Calculated properties

crystal  system  theory  remark  result
Re impurity at the coincidence interface of (110)-oriented Mo and (0001)-oriented Ti  areal solute density 1/1.05 nm⁻², commensurate 15:14 surface cells, θ = 0.4°, ε(Ti) = 1.4%, -0.6%  GGA-PBEsol  the same calculation in r2SCAN missed its lab check; an idealized interface, with no sites tried inside the Ti; the partner has distorted; a lower, rearranged form isn't counted; may depend strongly on the coverage  change in ideal work of separation per segregant atom, Rice-Wang thermodynamic model, segregant on the Ti fracture surface (negative if embrittling) 2.03 eV
Ge segregant at the O-terminated Rh(111)/SiO2(0001) coincidence interface (SiO2 as α-quartz)  areal solute density 1/0.81 nm⁻², commensurate 13:4 surface cells, θ = 13.9°, ε(SiO2) = -1.5%, -1.5%  r²SCAN  this method missed its lab check; an idealized interface, with no sites tried inside the SiO2; may depend strongly on the coverage; the host has moments that may be an artifact; the fracture surfaces are metastable; the bare oxygen-rich face may have a lower form  change in ideal work of separation per segregant atom, Rice-Wang thermodynamic model, segregant on the Rh fracture surface (negative if embrittling) -1.03 eV; Δ(2γ_int), solute on the Rh fracture surface -0.20 J m⁻²
chromium at the coincidence-lattice interface of rhodium (111) with the (0001) face of β-phase Si3N4  areal solute density 1/1.56 nm⁻², commensurate 25:3 surface cells, θ = 30°, ε(Si3N4) = 2%, 2%  r²SCAN  this method missed its lab check; an idealized interface, with no sites tried inside the Si3N4; the host has moments that may be an artifact; the fracture surfaces are metastable; includes a transfer of charge that parted faces wouldn't have  Rice-Wang change in cleavage work per impurity atom (negative when embrittling), impurity left on the Si3N4 side of the cleaved interface 0.71 eV; shift in the work of separation per unit interface area due to segregation, for cleavage leaving the solute on Si3N4 0.07 J m⁻²
P_Si substitution at the coincidence-site-lattice interface between tetragonal MoSi2(110) and β-Si3N4(0001)  areal solute density 1/0.53 nm⁻², commensurate 3:1 surface cells, θ = 29.9°, ε(Si3N4) = 3.1%, 2.8%  GGA-PBEsol  the same calculation in r2SCAN missed its lab check; an idealized interface, with no sites tried inside the Si3N4; the fracture surfaces are metastable  Rice-Wang change in cleavage work per impurity atom (negative when embrittling), impurity left on the MoSi2 side of the cleaved interface 0.29 eV
interstitial B at the coincidence heterointerface joining Al-terminated θ-phase CuAl2(001) to Ta-terminated WC-structured TaN(0001)  areal solute density 1/1.08 nm⁻², commensurate 3:15 surface cells, θ = 15°, ε(TaN) = 0.1%, -3.7%  GGA-PBEsol  the same calculation in r2SCAN missed its lab check; an idealized interface, with no sites tried inside the TaN; the fracture surfaces are metastable; may depend strongly on the coverage; the conductor would break within itself first  Rice-Wang change in cleavage work per impurity atom (negative when embrittling), impurity left on the TaN side of the cleaved interface 0.04 eV
As at the Σ5 (310)[001] symmetric tilt grain boundary in bcc Mo  one solute atom per 0.78 nm²  r²SCAN  only its sign was checked against measurements  Rice-Wang change in work of separation per solute atom, solute left in its as-cleaved position (negative if embrittling) -2.11 eV; work of separation with solute minus that without, per area (solute not moved to another surface site after cleavage) -0.43 J m⁻²
Cl segregated to the coincidence interface between Ru(0001) and N-terminated TaN(0001) in the WC structure  areal solute density 1/1.01 nm⁻², commensurate 16:13 surface cells, θ = 13.9°, ε(TaN) = 2.2%, 2.2%  r²SCAN  this method missed its lab check; an idealized interface, with no sites tried inside the TaN; the fracture surfaces are metastable  Rice-Wang change in cleavage work per impurity atom (negative when embrittling), impurity left on the TaN side of the cleaved interface -5.21 eV; shift in the work of separation per unit interface area due to segregation, for cleavage leaving the solute on TaN -0.82 J m⁻²
W on the Ni sublattice at the Σ5 (310)[001] symmetric tilt GB of NiSi2 with the fluorite structure  area per solute atom of 0.92 nm²  RPBE  not checked against measurements; may depend strongly on the coverage; the fracture surfaces are metastable; the cut leaves faces that lie above the crystal's plain ones  Rice-Wang change in work of separation per solute atom, solute left in its as-cleaved position (negative if embrittling) 0.53 eV
substitutional Mn_Ti at the coincidence-site interface of C54-structure TiSi2(001) with WC-structured TaN(0001) terminated by Ta  one solute atom in 1.38 nm², cells matched 7:19 at the surfaces, in-plane twist 4.2°, TaN strains -1.2% and -1.8%, abc setting ordered shortest to longest  GGA-PBEsol  the same calculation in r2SCAN missed its lab check; an idealized interface, with no sites tried inside the TaN; the conductor would break within itself first  Rice-Wang change in cleavage work per impurity atom (negative when embrittling), impurity left on the TiSi2 side of the cleaved interface -0.22 eV
Mn on the Si site at the (131) twin boundary in C54 TiSi2  1 solute atom per 0.73 nm², axes chosen with a < b < c  GGA-PBEsol  not checked against measurements  Rice-Wang change in cleavage work per impurity atom (negative when embrittling), impurity at its minimum-energy site on either cleaved surface -0.01 eV
Zr substituting for Al at the Σ5 (310)[001] symmetric tilt grain boundary in CsCl-type RhAl  one solute atom per 0.84 nm²  r²SCAN  not checked against measurements  Rice-Wang change in cleavage work per impurity atom (negative when embrittling), impurity at its minimum-energy site on either cleaved surface 0.15 eV; W_sep(segregated) − W_sep(clean), solute at the lowest-energy site on either fracture surface 0.03 J m⁻²; free surface segregation energy E_seg (bulk RhAl substitutional reference, solute in its lowest-energy site on either fracture surface, exothermic negative) -1.05 eV
Rh solute atom at the [001] symmetric tilt Σ5 (310) grain boundary in face-centred cubic Cu  area per solute atom of 0.81 nm²  r²SCAN  only its sign was checked against measurements  Rice-Wang change in work of separation per solute atom, solute left in its as-cleaved position (negative if embrittling) 0.71 eV; work of separation with solute minus that without, per area (solute not moved to another surface site after cleavage) 0.14 J m⁻²
Ge segregant at the N-terminated Rh(111)/TiN(111) coincidence interface  areal solute density 1/1.00 nm⁻², commensurate 16:13 surface cells, θ = 13.9°, ε(TiN) = -0.4%, -0.4%  RPBE  the same calculation in r2SCAN missed its lab check; an idealized interface, with no sites tried inside the TiN  change in ideal work of separation per segregant atom, Rice-Wang thermodynamic model, segregant on the Rh fracture surface (negative if embrittling) -0.74 eV
indium at the coincidence-lattice interface of molybdenum (110) with the nitrogen-terminated (111) face of TiN  areal solute density 1/0.98 nm⁻², commensurate 14:13 surface cells, θ = 0.8°, ε(TiN) = 0.2%, -2.7%  GGA-PBEsol  the same calculation in r2SCAN missed its lab check; an idealized interface, with no sites tried inside the TiN; the fracture surfaces are metastable  Rice-Wang change in cleavage work per impurity atom (negative when embrittling), impurity left on the TiN side of the cleaved interface -2.18 eV
Al-site Mo at the [1-10] symmetric tilt Σ3 (112) grain boundary in CsCl-type IrAl  area per solute atom of 0.88 nm²  r²SCAN  not checked against measurements  Rice-Wang change in work of separation per solute atom, solute left in its as-cleaved position (negative if embrittling) 0.16 eV; work of separation with solute minus that without, per area (solute not moved to another surface site after cleavage) 0.03 J m⁻²; surface binding energy of the solute with respect to a substitutional site in bulk IrAl, solute left in place on cleavage, negative for binding -0.72 eV
Si-segregated Ir(111)/TiN(001) coincidence interface  areal solute density 1/1.02 nm⁻², commensurate 16:11 surface cells, θ = 4.3°, ε(TiN) = 3.6%, 0.3%  RPBE  the same calculation in r2SCAN missed its lab check; an idealized interface, with no sites tried inside the TiN  change in ideal work of separation per segregant atom, Rice-Wang thermodynamic model, segregant on the Ir fracture surface (negative if embrittling) -0.30 eV
Mg at the coincidence-site interface joining Cu(001) to TiN(001)  areal solute density 1/0.83 nm⁻², commensurate 13:9 surface cells, θ = 33.7°, ε(TiN) = 1.5%, 1.5%  RPBE  the same calculation in r2SCAN missed its lab check; an idealized interface, with no sites tried inside the TiN  Rice-Wang change in cleavage work per impurity atom (negative when embrittling), impurity left on the TiN side of the cleaved interface 1.84 eV
Ge segregant at the O-terminated Ir(111)/SiO2(0001) coincidence interface (SiO2 as α-quartz)  areal solute density 1/0.83 nm⁻², commensurate 13:4 surface cells, θ = 13.9°, ε(SiO2) = -0.4%, -0.4%  RPBE  the same calculation in r2SCAN missed its lab check; an idealized interface, with no sites tried inside the SiO2; the partner has distorted; may depend strongly on the coverage; the fracture surfaces are metastable; the bare oxygen-rich face may have a lower form  change in ideal work of separation per segregant atom, Rice-Wang thermodynamic model, segregant on the Ir fracture surface (negative if embrittling) -0.21 eV
Y at the coincidence-type interphase boundary between (111)-oriented Cu and (0001)-oriented, Ta-terminated trigonal Ta2N  areal solute density 1/0.72 nm⁻², commensurate 13:9 surface cells, θ = 13.9°, ε(Ta2N) = -1.2%, -1.2%  r²SCAN  this method missed its lab check; an idealized interface, with no sites tried inside the Ta2N; the conductor would break within itself first  Rice-Wang change in cleavage work per impurity atom (negative when embrittling), impurity left on the Ta2N side of the cleaved interface -1.40 eV; shift in the work of separation per unit interface area due to segregation, for cleavage leaving the solute on Ta2N -0.31 J m⁻²
B at the Σ13 (510)[001] STGB in bcc W  area per solute atom of 0.77 nm²  r²SCAN  only its sign was checked against measurements  Rice-Wang change in cleavage work per impurity atom (negative when embrittling), impurity at its minimum-energy site on either cleaved surface 0.71 eV; W_sep(segregated) − W_sep(clean), solute at the lowest-energy site on either fracture surface 0.15 J m⁻²
H interstitial at the coincidence-lattice interface between tetragonal-phase MoSi2(110) and Ti(0001)  areal solute density 1/0.71 nm⁻², commensurate 4:9 surface cells, θ = 0.1°, ε(Ti) = 2.8%, 2.5%  RPBE  the same calculation in r2SCAN missed its lab check; an idealized interface, with no sites tried inside the Ti; the conductor would break within itself first  Rice-Wang change in cleavage work per impurity atom (negative when embrittling), impurity left on the MoSi2 side of the cleaved interface 0.38 eV
platinum at the coincidence-lattice interface of ruthenium (0001) with the titanium-terminated (111) face of TiN  areal solute density 1/1.01 nm⁻², commensurate 16:13 surface cells, θ = 13.9°, ε(TiN) = 0.3%, 0.3%  r²SCAN  this method missed its lab check; an idealized interface, with no sites tried inside the TiN; the conductor would break within itself first  change in ideal work of separation per segregant atom, Rice-Wang thermodynamic model, segregant on the Ru fracture surface (negative if embrittling) 0.01 eV; Δ(2γ_int), solute on the Ru fracture surface 0.00 J m⁻²
Ge solute at the (21-31) twin boundary in hexagonal close-packed Ru  area per solute atom of 0.93 nm²  RPBE  only its sign in r2SCAN was checked against measurements  Rice-Wang change in cleavage work per impurity atom (negative when embrittling), impurity at its minimum-energy site on either cleaved surface -1.31 eV
Co at the coincidence interface of Rh(111) with bcc Ta(110)  one solute atom per 0.75 nm², matched at 6:5 surface cells, rotated by 19.5°, Ta strained by -0.4% and -2.4%  RPBE  the same calculation in r2SCAN missed its lab check; an idealized interface, with no sites tried inside the Ta; the conductor would break within itself first  change in ideal work of separation per segregant atom, Rice-Wang thermodynamic model, segregant on the Rh fracture surface (negative if embrittling) -0.13 eV